ZrO<sub>2</sub>:Sc,H (P21/c monoclinic) with 3.12% cation-site Sc and 1.56% anion-site H, fully relaxed Zr<sub>31</sub>ScO<sub>63</sub>H supercell, one special quasi-random structure by r²SCAN+rVV10 => Q<sub>Bader</sub>(Sc), mean 2.11 e, Q<sub>Bader</sub>(Zr), mean 2.68 e, Q<sub>Bader</sub>(O), mean -1.34 e, Q<sub>Bader</sub>(H), mean -0.63 e